r2SCAN+rVV10 predicts that a (311)-oriented surface of cubic germanium monotelluride [Fm-3m] (top layer half a layer of Te, then Ge, from the bulk band edges) has an ionization energy of 4.43 eV.
r2SCAN predicts that a pair made of a missing hafnium atom and a zirconium-for-hafnium substitution (VHf–ZrHf) in baddeleyite-type hafnia has a metastable (3−/2−) level relative to the valence band maximum of 1.28 eV.
r2SCAN gives the (111) surface of ScPd [Pm-3m] (ending in Sc over Pd and, on the other side, ending in Pd over Sc) an average surface energy of 1.48 J/m^2 and an average isotropic surface stress (positive = tensile) of 1.6 N/m.
r2SCAN predicts that magnesium scandium sulfide thiospinel has a formation enthalpy of -2.06 eV/atom.
r2SCAN+rVV10 with HSE06 band edges gives a carbon-for-arsenic substitution (CAs) in K3BAs2 [C2/c] (in the growth that favours it most) (remark: further charges may be stable) a defect formation energy E^f for a mid-gap Fermi level of 2.24 eV.
HSE06 gives a (11-20)-oriented surface of GaZr2(PO4)3 [R-3c] (top layer 2 O, then half a layer of O, P, half a layer of O, 2 P, 2 O and 4 O, from the bulk band edges) an ionization energy of 11.21 eV.
r2SCAN+rVV10 predicts that a (0001)-oriented surface of SbSiTe3 [R-3] (top layer 3 Te, then Si) has a cleavage energy Ecl of 18.1 meV/Å^2 and a tensile surface stress τ averaged over in-plane directions of 0.1 N/m.
r2SCAN gives a (10-10)-oriented surface of CoSn-type iron monostannide (top layer half a layer of FeSn, then Sn) a local moment on the iron atoms nearest the surface of 2.71 μB.
HSE06 predicts that a pair made of a missing oxygen atom and a silicon-for-yttrium substitution (VO–SiY) in cubic yttria [Ia-3] has a binding energy for Fermi level at the host's own trapped hole's level (positive means attraction) of 0.27 eV, a binding energy for Fermi level in the middle of the gap (positive means attraction) of 0.83 eV and a binding energy for neutral defects (positive means attraction) of 1.01 eV.
HSE06 gives Ga on Zr's site next to Ta on Zr's site in monoclinic ZrO2 [P21/c] (remark: the host may rearrange around Ga_Zr–Ta_Zr(+2); the host may rearrange around Ga_Zr(+1)) a binding energy for (Ga_Zr-Ta_Zr) (q = +2) formed from Ga_Zr (q = +1) + Ta_Zr (q = +1) (positive means attraction) of 0.02 eV.
r2SCAN with HSE06 band edges gives a missing calcium atom (VCa) in calcium nitride fluoride (Ca2NF) [Fd-3m] an emission bandwidth at 300 K for electron capture by a center of charge -1 of 0.48 eV.
r2SCAN with HSE06 band edges gives an oxygen-for-fluorine substitution (OF) in BaGaF5 [P212121] (site 4a at 0.02 0.86 0.0) an emission bandwidth at 300 K for electron capture by a center of charge 0 of 0.84 eV.